Simulation summary

crystal, case, theory, result
aqueous [Zn(CHO2)(H2O)5]⁺, "octahedral, singlet, ligand bound by 1 carboxyl O; ligand, in any protonation state: formate", ωB97M-V/SMD//B3LYP-D4 with no outer waters, WBI(Zn–O_carboxyl) 0.15; smallest Wiberg bond order among the Zn–OH2 bonds 0.10; highest Wiberg bond index (WBI) between Zn and a coordinated water molecule 0.12
[Zn(C3H6NO2)(H2O)4]⁺ dissolved in water, "octahedral, singlet, ligand bound by 1 amine N and 1 carboxyl O; ligand, in any protonation state: β-alaninate", ωB97M-V/SMD//B3LYP-D4 with no outer waters, WBI(Zn–O_carboxyl) 0.14; Zn–N(amine) Wiberg bond index 0.17; smallest Wiberg bond order among the Zn–OH2 bonds 0.09; highest Wiberg bond index (WBI) between Zn and a coordinated water molecule 0.10